DFT results

BaBi2Ta2O9 (No. 139), n-type conduction by HSE06 + spin-orbit coupling => maximum power factor divided by relaxation time at room temperature 6.6 ×10¹⁰ W/(m K² s), maximum power factor divided by relaxation time at 600 K 16 ×10¹⁰ W/(m K² s), maximum power factor divided by relaxation time at 900 K 24 ×10¹⁰ W/(m K² s)
Janus SnSeS (P3m1), holes by HSE06 + spin-orbit coupling => maximum power factor divided by relaxation time at room temperature 12 ×10¹⁰ W/(m K² s), maximum power factor divided by relaxation time at 600 K 32 ×10¹⁰ W/(m K² s), maximum power factor divided by relaxation time at 900 K 59 ×10¹⁰ W/(m K² s)
BaY2MgO5 (No. 71), n-type conduction by r²SCAN + spin-orbit coupling => maximum power factor divided by relaxation time at room temperature 3.8 ×10¹⁰ W/(m K² s), maximum power factor divided by relaxation time at 600 K 10 ×10¹⁰ W/(m K² s), maximum power factor divided by relaxation time at 900 K 19 ×10¹⁰ W/(m K² s)
SnI2 (No. 12), n-type conduction by HSE06 + spin-orbit coupling => maximum S²σ/τ at room temperature for abs(S) ≥ 100 μV/K 3.5 ×10¹⁰ W/(m K² s)
Li3RhH4 (No. 63), n-type conduction by HSE06 + spin-orbit coupling => maximum S²σ/τ at room temperature for abs(S) ≥ 100 μV/K 11 ×10¹⁰ W/(m K² s), maximum S²σ/τ at 600 K for abs(S) ≥ 100 μV/K 41 ×10¹⁰ W/(m K² s)
MoAlB MAB phase, n-type conduction by HSE06 + spin-orbit coupling => maximum power factor divided by relaxation time at room temperature 2.7 ×10¹⁰ W/(m K² s), maximum power factor divided by relaxation time at 600 K 6.1 ×10¹⁰ W/(m K² s), maximum power factor divided by relaxation time at 900 K 7.3 ×10¹⁰ W/(m K² s)
MgCd2ZnTe4 (No. 82), holes in the valence band by HSE06 + spin-orbit coupling => maximum power factor divided by relaxation time at room temperature 6.3 ×10¹⁰ W/(m K² s), maximum power factor divided by relaxation time at 600 K 18 ×10¹⁰ W/(m K² s), maximum power factor divided by relaxation time at 900 K 34 ×10¹⁰ W/(m K² s)
zinc-blende BeSe, holes in the valence band by r²SCAN + spin-orbit coupling => maximum power factor divided by relaxation time at room temperature 7.3 ×10¹⁰ W/(m K² s), maximum power factor divided by relaxation time at 600 K 26 ×10¹⁰ W/(m K² s), maximum power factor divided by relaxation time at 900 K 54 ×10¹⁰ W/(m K² s)
SiSeS (No. 14), holes in the valence band by HSE06 + spin-orbit coupling => maximum power factor divided by relaxation time at room temperature 21 ×10¹⁰ W/(m K² s), maximum power factor divided by relaxation time at 600 K 26 ×10¹⁰ W/(m K² s), maximum power factor divided by relaxation time at 900 K 27 ×10¹⁰ W/(m K² s)
Na8SnSi6O18 (No. 166), n-type conduction by HSE06 + spin-orbit coupling => maximum power factor divided by relaxation time at room temperature 2.9 ×10¹⁰ W/(m K² s), maximum power factor divided by relaxation time at 600 K 7.9 ×10¹⁰ W/(m K² s), maximum power factor divided by relaxation time at 900 K 14 ×10¹⁰ W/(m K² s)
TiSiO4 (No. 216), n-type conduction by r²SCAN + spin-orbit coupling => maximum power factor divided by relaxation time at room temperature 18 ×10¹⁰ W/(m K² s), maximum power factor divided by relaxation time at 600 K 27 ×10¹⁰ W/(m K² s), maximum power factor divided by relaxation time at 900 K 28 ×10¹⁰ W/(m K² s)
Cu3AsS4 (Pmn21), electrons by r²SCAN + spin-orbit coupling (remark: The undoped crystal's own electrons and holes change the coefficient by 10 μV/K or more up to 10¹⁸ per cm³ at 300 K, up to 10¹⁹ at 600 K and up to 10²⁰ at 900 K, and the second set's often at heavier doping and lower temperature too. Those values hang on the gap, and on giving electrons and holes the same relaxation time. r2SCAN usually makes a gap too narrow. HSE06 gives these bands a gap of 0.94 eV) => maximum S²σ/τ at room temperature for abs(S) ≥ 100 μV/K 8.8 ×10¹⁰ W/(m K² s)
YCuOS (P4/nmm), electrons by r²SCAN + spin-orbit coupling => maximum power factor divided by relaxation time at room temperature 2.5 ×10¹⁰ W/(m K² s), maximum power factor divided by relaxation time at 600 K 7.0 ×10¹⁰ W/(m K² s), maximum power factor divided by relaxation time at 900 K 17 ×10¹⁰ W/(m K² s)
alpha-SrCN2 (No. 62), holes in the valence band by HSE06 + spin-orbit coupling => maximum S²σ/τ at room temperature for abs(S) ≥ 100 μV/K 11 ×10¹⁰ W/(m K² s)
SrPO3F (P21/c), holes by HSE06 + spin-orbit coupling (remark: The holes are so heavy that they may hop rather than move in bands, which the calculation assumes) => maximum power factor divided by relaxation time at room temperature 9.5 ×10¹⁰ W/(m K² s), maximum power factor divided by relaxation time at 600 K 12 ×10¹⁰ W/(m K² s), maximum power factor divided by relaxation time at 900 K 12 ×10¹⁰ W/(m K² s)
Ca2Pd(PO4)2 (No. 12), n-type conduction by HSE06 + spin-orbit coupling => maximum power factor divided by relaxation time at room temperature 23 ×10¹⁰ W/(m K² s), maximum power factor divided by relaxation time at 600 K 32 ×10¹⁰ W/(m K² s), maximum power factor divided by relaxation time at 900 K 37 ×10¹⁰ W/(m K² s)